1. Tl3AlGa2Se4Te2 in Cm: r2SCAN+D3(BJ) crystallographic density D<sub>x</sub> 6.253 g/cm³, average distance from each atom to its closest neighbor 2.554 Å, a 17.04 Å, unit-cell parameter b 4.042 Å, unit-cell parameter c 12.53 Å, β angle of the conventional unit cell 123.7 degrees
2. Ti<sub>3</sub>TaRu<sub>3</sub>Co in P4mm, neutral vacant Ti site (VTi) (site 1 of 3), 32-atom cell, μ<sub>i</sub> = μ<sub>i</sub>(pure element): PBEsol defect formation energy 3.40 eV